DFT results

With LAK on r²SCAN+rVV10 geometries, we obtain for 2H-WS2 (space group P63/mmc) with C replacing 2.08% of the S atoms (7.7×10²⁰ cm⁻³) (bulk layered material, ordered neutral dopants, lattice constants fixed at pristine r2SCAN+rVV10 values, SOC neglected) (remark: not checked against measurements; the valence band edge is ill-defined) a doping shift ΔEv of the lowest-energy component of the split VB edge of -0.283 eV, a spectral weight carried by the lowest component of the split valence band maximum of 60 %, an Ev(doped) − Ev(undoped) for the second-lowest sublevel of the split edge of 0.490 eV and a second-lowest-sublevel spectral weight of the split valence band edge Ev of 36 %.